Computed values

| formula | case | theory | remark | ¹⁷O C_Q [MHz] |
|---|---|---|---|---|
| InGaZnO<sub>4</sub> (amorphous, low density, 4.75 g/cm³) | O atom (bonded to 2 In and 1 Zn; 3.41 Å from the defect) at an O vacancy (charge +2; the missing O was bonded to 2 In and 1 Ga; nearest metals In at 2.2 Å, Ga at 2.3 Å, Zn at 2.8 Å and In at 3.3 Å) | LAK on r²SCAN geometries | such values missed their lab check; a learned potential made the glass; includes a lasting rearrangement of the glass | 3.94 |